Simulation summary

Within PBE0-D3(BJ)/SMD//B3LYP-D4, aqueous-phase scission of the molybdenum–oxygen bond in MoO2(OH)-OMoO2OH (a molecular model for MoO3) by the Cl⁻ ion (3 further explicit waters, etchant at 1 mol/L, a path on which the metal first binds the new group) (remark: this method missed its lab check; the change with temperature is unreliable; the vibrations don't confirm a saddle; the metal has fewer neighbors than in many solids, so may react far more easily than its film; the metal may hold too few waters; ωB97M-V's barriers on metals are below measured ones; forms with a further bridge, which can be much lower, were left out) is found to have a log10 of the Eyring rate constant per bond (s⁻¹) at 80 °C and 1 M etchant of 9.2. A metal with a share of the trapped electrons at an O vacancy (charge 0) in amorphous In-Ga oxide (In:Ga = 1:1) was studied in LAK on r2SCAN geometries (remark: such values missed their lab check, which had only other elements; a learned potential made the glass; some sites may ionize in a larger cell; some sites aren't minima in HSE06; some sites include a lasting rearrangement of the glass), where its mean absolute nuclear quadrupole coupling constant C_Q of indium-115 across 31 sites where that atom is indium equals 260 MHz, its ¹¹⁵In nuclear quadrupole coupling constant C_Q (absolute value, minimum over 31 indium sites) equals 65 MHz, its largest ¹¹⁵In NMR quadrupolar coupling magnitude C_Q among 31 sites where the atom in question is indium equals 422 MHz, its standard deviation (1σ) of the magnitude of the ¹¹⁵In quadrupolar coupling constant C_Q over 31 In sites equals 84 MHz, its ¹¹⁵In NMR quadrupolar coupling magnitude abs(C_Q), averaged over the 4 sites with 3 In–O bonds each equals 287 MHz and its ¹¹⁵In NMR quadrupolar coupling magnitude abs(C_Q), averaged over the 20 sites with 4 In–O bonds each equals 274 MHz. Within HSE, an O vacancy near the interface of SiO2 on the polar faces of 4H-SiC (model 3) (5.2 Å into the amorphous SiO2 from interface 2, the C face, (000-1), of 4H-SiC against SiO2, at a site bonded to 2 Si) (remark: one site in one model; a metastable level; not converged with the cell's size; this method missed its lab check) is found to have a position of the +2/+1 charge transition level relative to the valence-band maximum of 4H-SiC of 1.12 eV, an ε(+2/+1) relative to the conduction band minimum of 4H-SiC, measured downward of 2.01 eV, a thermodynamic charge-state transition energy (+2/+1) measured from the valence band top of amorphous SiO2 of 3.62 eV and an energy from the +2/+1 transition level up to the amorphous SiO2 CBM of 3.86 eV. the reaction Mo(N(CH3)2)4(g) + 6 SiH2I2(g) → MoSi2(s) + 4 SiHI3(g) + 4 CH3NCH2(g) + 6 H2(g) was studied in CCSD(T) with measured sublimation enthalpies and rev-vdW-DF2's formation energy of the solid, where its ΔH_r at 298 K equals -0.03 eV. A silver dopant on a silicon site in 3C-SiC (space group F-43m) (net spin 3 μB at charge 0 and 2 μB at charge -1) was studied in r²SCAN (remark: the spin is unsure), where its generalized coordinate change ΔQ, charge states 0/-1 equals 0.68 amu^½ Å and its maximum displacement of any atom between the q = 0 and q = -1 geometries equals 0.04 Å. An O atom (bonded to 3 Ga; 3.25 Å from the defect) at an O vacancy with one H 2.9 Å away (charge -1; as H on metal; the missing O was bonded to 4 Ga; the metals nearest to the vacant site are Ga at 1.4 Å, Ga at 1.5 Å, Ga at 2.4 Å, Ga at 3.5 Å and Ga at 3.8 Å) in indium gallium oxide (amorphous, 1 In per 5 Ga) was studied in r²SCAN (remark: not checked against measurements; a learned potential made the glass; metals trap two of the electrons, and in HSE06 such forms are almost never as stable as charge +1; without the cell's charged background, about 0.2 eV higher per unit of positive charge; with the core hole its sign may differ), where its initial-state O 1s binding energy relative to the average for oxygen in the defect-free film equals 0.35 eV and its defect-induced initial-state shift in the O 1s binding energy of the same atom equals -0.39 eV. Within r2SCAN ΔSCF on r2SCAN+rVV10 geometries, a Si atom (in Cl3Si; bonded to 3 Cl, and to Ge of the surface; one of 2 alike) of the adsorbed product of the step Si2Cl6 → SiCl3* + SiCl3* (SiCl3 = trichlorosilyl) on clean (100) surface of germanium with p(2×2) ordering of buckled dimers (coverage 0.78 per nm²) (remark: not checked against measurements; the product may have lower forms) is found to have a Si 2p3/2 XPS chemical shift referenced to the Si atom bonded to Si and 3 Cl in the free Si2Cl6 molecule of -2.23 eV, an initial-state Si 2p3/2 CLS vs. Si with 3 Cl and one Si as nearest neighbors in Si2Cl6 vapor of -0.38 eV and a Si 2p3/2 final-state shift vs. Si with 3 Cl and one Si as nearest neighbors in Si2Cl6 vapor of -1.85 eV. Within ωB97X-D3(BJ), the reactant complex of the gas-phase ligand exchange Pt(CH2CHCH2)2 + BH3 → PtH(CH2CHCH2) + BH2CH2CHCH2 (singlet) is found to have a scissile Pt–C bond distance of 2.13 Å, a MBO of the Pt–C bond that breaks in the reaction of 1.75, a scissile B–H bond distance of 1.21 Å, a MBO of the B–H bond that breaks in the reaction of 0.99, a r_Pt–H (bond formed during the reaction) of 2.64 Å and a bond order (Mayer) of the Pt–H bond formed on going from reactants to products of 0.00. The coherent twin boundary on (111) in CdSe (cadmium selenide) (space group F-43m) (a rotation twin, repeated every 36 Å) was studied in TASK on r2SCAN geometries (remark: not checked against measurements; a shift away from the gap comes only from the repetition), where its calculated narrowing of the energy gap E_g equals -0.006 eV, its valence-band offset relative to the perfect crystal (positive when the edge is higher) equals 0.002 eV and its ΔE_c relative to the perfect crystal (positive = higher in energy) equals 0.008 eV. A bromine interstitial in HfN (hafnium nitride) (space group Fm-3m) (Br takes a site of N and pushes that atom out, under 1 bar of Br2, if no compound forms) was studied in PBEsol on rescaled r2SCAN geometries (remark: not checked against measurements; the small cell strains the interstitial, raising its energy), where its log₁₀ solubility of Br (Br/host atomic ratio) at 100 °C equals -140.1, its log₁₀ solubility of Br (Br/host atomic ratio) at 400 °C equals -79.7 and its log₁₀ solubility of Br (Br/host atomic ratio) at 800 °C equals -51.7. Within r2SCAN ΔSCF, the O atom (of those within 4 Å) whose 1s level changes most at an O vacancy holding two H (charge 0) in indium gallium oxide (amorphous, 1 In per 2 Ga) (remark: not checked against measurements; a learned potential made the glass; some sites include a lasting rearrangement of the glass) is found to have an O 1s ⟨ΔE_b⟩ over 8 sites (zero at the mean O binding energy of the film without defects) of -0.24 eV, an O 1s chemical shift with respect to the average O 1s binding energy in the defect-free film, lowest of 8 sites of -0.96 eV, a shift in O 1s core-electron binding energy (ΔCEBE) from the O average of the film without defects, maximum of 8 sites of 0.58 eV and a 1σ scatter in ΔE_B(O 1s) over 8 sites of 0.47 eV. A Ga atom (bonded to 4 O; 3.70 Å from the defect) at interstitial H (charge -1; as H on metal; nearest metals Zn at 1.6 Å, Zn at 1.8 Å, Zn at 2.9 Å, In at 3.3 Å and Ga at 3.5 Å) in non-crystalline In–Ga–Zn oxide with [In]:[Ga]:[Zn] = 1:2:1 was studied in r²SCAN (remark: such values missed their lab check; a learned potential made the glass; usually not the lowest form at this charge; includes a lasting rearrangement of the glass), where its NQCC C_Q for Ga-71 equals -9.5 MHz and its electric-field-gradient (EFG) asymmetry η equals 0.52. Within rev-vdW-DF2//r2SCAN+rVV10, the ligand transfer F* + GaCl3 → Cl* + GaFCl2, which hands Cl to a top Al atom (originally bonded to 2 O and 2 F) on α-Al2O3(0001) slab with a fluorinated surface holding 10.2 F per nm² (1.37 nm² cell) (remark: not checked against measurements; the starting site has a lower form) is found to have a relative energy of the most stable bound configuration found, referenced to the separated reactants of -0.97 eV and a ΔE from the most strongly bound state found to the isolated products of 1.51 eV. Within PBEsol on HSE06 geometries, a lanthanum dopant on a zirconium site next to a hydrogen interstitial in monoclinic ZrO2 (space group P2_1/c) (charge -1, spin 1/2, about C1 symmetry, nucleus: Zr with 7 O at 2.09 to 2.27 Å, 3.32 Å from the atom with the most spin) (remark: hardly checked against measurements for such a metal; this charge is never the stable one; the orbital term is left out, and may be large; the isotropic part lacks core polarization) is found to have a Zr-91 spin-dipolar hyperfine constant A_dip (A∥ = A_iso + 2A_dip) of -5.44 MHz. Within HISS, P on In's site near the interface of Al2O3 on In-terminated InP(001) (0.4 Å into the InP from interface 1, the upper cation-terminated (001) face of InP against Al2O3, at a site bonded to 3 O + 2 P) (remark: one site in one model; one charge is only metastable; a charge may be bound only by the small cell; the same calculation in HSE06 missed its lab check) is found to have a defect transition level (0/-1) above E_V of InP of 2.23 eV and a defect transition level (0/-2) above E_V of InP of 2.04 eV. Within optB86b-vdW on r2SCAN geometries, a bismuth dopant on a tantalum site in TaN (tantalum nitride) (space group P-62m) (the lowest of the inequivalent sites, rich limits set by the pure elements or spontaneous vacancies, ignoring other compounds) (remark: not checked against measurements; may not be converged with the cell's size) is found to have a Bi impurity formation energy in the Ta-rich limit, referenced to bulk Bi of 5.08 eV and a Bi impurity formation energy in the N-rich limit, referenced to bulk Bi of 2.40 eV.